First-principles data

DFT-r2SCAN predicts that Co₂IrSn [P3m1] (remark: the magnetic order is undecided) has a maximum local magnetic moment of 2.12 Bohr magnetons, a magnetization of 0.74 T, an absolute spin polarisation at the Fermi level of 51 % and a min(E_non-FM) − EFM of 0.0 meV per magnetic atom.
r2SCAN+rVV10 predicts that InNbRuS₅ [I4̄] has a maximum local magnetic moment of 0.37 Bohr magnetons, a magnetization of 0.00 T and a min(E_non-FM) − EFM of -3 meV per magnetic atom.
DFT-r2SCAN predicts that LiMnRh₄Al₆ [P3̄m1] has a maximum local magnetic moment of 3.37 Bohr magnetons, a magnetization of 0.00 T, an absolute spin polarisation at the Fermi level of 0.00 % and a min(E_non-FM) − EFM of -15 meV per magnetic atom.
DFT-r2SCAN predicts that TiSn₂ [I4/mcm] has a maximum local magnetic moment of 0.66 Bohr magnetons, a magnetization of 0.00 T, an absolute spin polarisation at the Fermi level of 0.00 % and a min(E_non-FM) − EFM of -7.4 meV per magnetic atom.
r2SCAN+U predicts that O1-cobalt(IV) oxide [P3̄m1] has a maximum local magnetic moment of 1.04 Bohr magnetons, a magnetization of 0.00 T and a min(E_non-FM) − EFM of -18 meV per magnetic atom.
DFT-r2SCAN predicts that Y₂Mn₄C₅ [C2/m] (remark: the magnetic order is undecided) has a maximum local magnetic moment of 2.56 Bohr magnetons, a magnetization of 0.44 T, an absolute spin polarisation at the Fermi level of 10 % and a min(E_non-FM) − EFM of -80 meV per magnetic atom.
r2SCAN+rVV10 predicts that In₂VAsSe₆ [P2/c] (remark: the magnetic order is undecided) has a maximum local magnetic moment of 2.36 Bohr magnetons, a magnetization of 0.13 T and an absolute spin polarisation at the Fermi level of 48 %.
r2SCAN+rVV10 gives V2MoSe6 [P3m1] (remark: the magnetic order is undecided) a maximum local magnetic moment of 1.04 Bohr magnetons, a magnetization of 0.00 T and a min(E_non-FM) − EFM of 0.0 meV per magnetic atom.